## isolated system of one neutral fluorine atom and one neutral bromine atom, lowest-lying state found, measured from the free-atom dissociation limit
scalar-relativistic Hartree-Fock results
remark: not checked against measurements
pair potential V(r) at r = 1.6 Å: -0.200 eV

## MoF6 adsorbed on bare W(110), coverage 0.88 per nm², reacted: split into MoF4 (on W) and 2 × F (on W), 2 Mo-F bonds opened
r²SCAN+rVV10 results
remark: this method missed its lab check; other products may be lower
energy change on reactive adsorption of the gas-phase molecule (negative if exothermic): -5.91 eV

## dissociative electron capture by gaseous ReO2Cl to give ReOCl⁻ and atomic oxygen
r²SCAN-D4//ωB97X-D3(BJ) results
remark: not checked against measurements
0 K thermochemical limit for the reaction: 5.07 eV

## gaseous Ti(O)H2⁻, doublet, anion of: dihydridooxotitanium
ωB97X-D3(BJ) results
Ti–O distance: 1.648 Å
centre-to-ligand Ti–H distance: 1.868 Å
angle subtended at Ti by two H atoms: 123 degrees
hydrogen–titanium–oxygen angle: 118 degrees

## a-Ga-Zn-O (cation ratio Ga:Zn = 1:1), O atom (bonded to 2 Ga; to 2 Ga and 1 Zn without the defect; 2.91 Å from the defect) at an O vacancy (charge +2; the missing O was bonded to 2 Ga and 2 Zn; nearest metals Ga at 2.5 Å, Zn at 2.6 Å, Zn at 3.0 Å, Ga at 3.1 Å and Zn at 3.1 Å)
LAK on r²SCAN geometries results
remark: such values missed their lab check; a learned potential made the glass
¹⁷O NMR quadrupolar coupling parameter C_Q: -4.83 MHz

## β-silicon carbide, gold substitutional on silicon (Au_Si)
DFT-HSE06 results
dNN(Au–C) at q = -1: 2.11 Å
Δr(Au) from the lattice site, q = -1: 0.05 Å
dNN(Au–C) at q = -2: 2.13 Å
Δr(Au) from the lattice site, q = -2: 0.00 Å

## dissociation of adsorbed CH2CCCHCHC into adsorbed CHCCCHCHC and H on Rh(211)
r²SCAN+rVV10//rev-vdW-DF2 results
remark: not checked against measurements; the slab's lower magnetic state isn't used
surface reaction energy ΔE, each adsorbate in its own cell: -0.08 eV

## wurtzite GaN in P63mc, Ge on Ga's site next to a vacancy of Ga, charge 0, spin 1, about C1 symmetry
PBEsol on HSE06 geometries results
spin population summed over all Ga atoms: 0.01 electrons
spin population summed over all Ge atoms: 0.00 electrons
spin population summed over all N atoms: 1.99 electrons

## LiCu2Ge (lithium copper germanide) in No. 225, DFT-r2SCAN optimised crystal structure
PBEsol + Boltzmann transport with a constant relaxation time results
remark: the same calculation in r2SCAN missed its lab check on Hall coefficients for a constant mean free path
low-field ordinary Hall constant at 295 K (positive if hole-like): 1.32 ×10⁻¹⁰ m³/C

## β-Si3N4(0001) surface with OH and NH densities of 6.0 and 6.0 nm⁻², respectively, reaction N-H* + Mo(NMe2)4 → N-Mo(NMe2)3* + HNMe2 (Mo(NMe2)4 = tetrakis(dimethylamido)molybdenum), surface cell area 1.50 nm²
optB88-vdW//r²SCAN+rVV10 results
remark: r2SCAN+rVV10 missed its lab check on barriers; a higher saddle may lie on the way; an unconfirmed saddle; its electronic state is in doubt; the slab has a lower form
transition-state energy relative to the adsorbed state: 1.17 eV
apparent activation energy relative to the separated reactants: 0.12 eV

## the gas-phase dissociative electron attachment e⁻ + AlMe3(AsH3) → AlMe2(AsH3)⁻ + CH3
CCSD(T)//ωB97X-D3(BJ) results
remark: not checked against measurements
0 K thermochemical limit for the reaction: 2.74 eV

## Al-doped t-HfO2 (P42/nmc, 12.5% cation substitution, 3.12% of O sites vacant for charge compensation, dopants filling successive cation planes normal to the polar-phase c axis), Hf28Al4O62 supercell, cell shape and volume relaxed to zero stress
DFT-HSE06 results
remark: the same calculation in r2SCAN+rVV10 missed its lab check; the tetragonal cell is distorted, and is tetragonal only on average
orientationally averaged static dielectric constant, clamped cell: 23.8
lowest principal static dielectric constant at constant strain: 16.4
intermediate principal value of the clamped static dielectric tensor: 23.2
highest principal static k value at fixed strain: 31.7

## isolated system of one neutral magnesium atom and one neutral calcium atom, lowest-lying state found, measured from the free-atom dissociation limit
scalar-relativistic CCSD(T) results
remark: not checked against measurements; less sure, as one determinant describes the pair poorly
pair potential V(r) at r = 2.8 Å: 0.797 eV
pair potential V(r) at r = 3 Å: 0.432 eV

## Al substituting for Co at the Σ5 (310)[001] symmetric tilt grain boundary in fluorite CoSi2, 1.12 solute atoms per nm²
LAK + Landauer transport results
remark: the same calculation in r2SCAN missed its lab check on pure metals' clean boundaries; a lower structure may exist; may not be converged
additional specific resistance due to the solute: 0.16 fΩ m²
areal resistance: 2.63 fΩ m²
average electron reflection coefficient: 67.4 %
specific Landauer conductance (per unit area): 0.2565 ×10¹⁵ S/m²

## interstitial H in amorphous In-Ga-Zn oxide (In:Ga:Zn = 5:1:3), charge +1, as a hydroxyl whose O is bonded to In at 2.21 Å, In at 2.24 Å, In at 2.37 Å, with the next O 1.78 Å from H
DFT-r2SCAN results
remark: a learned potential made the glass; this method's wavenumbers just missed their lab check
O-H stretching frequency in the harmonic approximation: 3198 cm⁻¹
d(O–H): 0.992 Å
net charge on H by Bader partitioning: 0.61 e

## Co(CH3C(O)CHC(CH2)O)(acac) adsorbed on Co(0001), acac: acetylacetonate
rev-vdW-DF2 results
remark: this method missed its lab check
ΔEf [Co(s), CH4(g), H2O(g), H2(g) reference]: 8.98 eV

## initially bare Ge(100), with buckled dimers (p(2×2)), after adsorbing 6.3 HBr per nm², removal of one surface atom as GeBr2(g), 1.28 nm² cell
r²SCAN+rVV10 results
remark: not checked against measurements; a rebuilt layer, which a real surface needn't reach; an upper bound
removal energy of the most easily removed site found, with surface species providing any ligands: 1.91 eV

## wurtzite AlN in P63mc, Ge on Al's site next to O on N's site, charge -2, Cs symmetry
HSE06 at r²SCAN's lattice results
mean O–Al distance over 3 neighbors of the defect O atom in a 72-site cell with one k-point: 1.804 Å

## fcc copper, substitutional aluminum (Al_Cu)
DFT-r2SCAN results
remark: the same calculation in PBEsol missed its lab check
principal value of the isotropic elastic dipole tensor, P (positive = expansive): 2.7 eV

## hydroxylated monoclinic ZrO2 (-111) surface with a bridging OH density of 4.5 nm⁻², reaction [C4H10O3P]H* + MoCl5 → [C4H10O3P]MoCl4* + HCl at a full inhibitor layer of butylphosphonic acid (bound by BuPO3H2 + OH* → PC4H10O3* + H2O; 4.5 per nm²), less one molecule per cell,, surface cell area 1.33 nm²
r²SCAN+rVV10 results
remark: an unconfirmed saddle; the reference layer relaxed to a lower form
reacting H···Cl separation at the transition state: 1.46 Å
reacting Mo···O separation at the transition state: 2.05 Å
reacting O···H separation at the transition state: 1.34 Å
reacting Mo···Cl separation at the transition state: 2.60 Å

## isolated system of one neutral gallium atom and one neutral niobium atom, lowest-lying state found, measured from the free-atom dissociation limit
scalar-relativistic LDA results
remark: not checked against measurements
pair potential V(r) at r = 1.3 Å: 36.29 eV
pair potential V(r) at r = 1.4 Å: 23.13 eV
pair potential V(r) at r = 1.5 Å: 14.44 eV
pair potential V(r) at r = 1.6 Å: 8.525 eV
pair potential V(r) at r = 1.8 Å: 2.100 eV
pair potential V(r) at r = 2 Å: -0.619 eV

## the gas-phase dissociation Al(OH) → Al + OH
r²SCAN-D4//ωB97X-D3(BJ) results
remark: not checked against measurements
bond cleavage energy at 0 K: 5.45 eV

## pseudomorphic Ta on Au(111)
DFT-PBEsol results
remark: the same calculation in r2SCAN+rVV10 missed its lab check on wetting
formation energy per atom of monolayer 1 relative to the unstrained bulk metal (negative = wetting): 0.89 eV
differential formation energy per atom of monolayer 2 (reference: unstrained bulk metal): -0.14 eV
differential formation energy per atom of monolayer 3 (reference: unstrained bulk metal): 0.12 eV
energy per unit area to cover the bare substrate with one monolayer taken from the bulk metal: 1.97 J/m²
average energy per atom to desorb the whole first monolayer as free atoms: 8.04 eV
energy per atom for the first ML to go subsurface, under the outermost substrate layer: -0.93 eV

## SiO2(101) (α-cristobalite, 4.9 single silanols/nm²), reaction O-SiH(NMe2)2* + OH → O-Si(NMe2)2* + H2O (hydrogen abstraction by a radical; following O-H* + SiH(NMe2)3 → O-SiH(NMe2)2* + HNMe2; the grafted Si is bonded to one O of the surface), cell area 1.63 nm²
HSE06-D3(BJ)//r²SCAN+rVV10 results
remark: not checked against measurements; no saddle was found
overall barrier for reaction and desorption, taken as the largest uphill energy difference from any earlier to any later state: 0.22 eV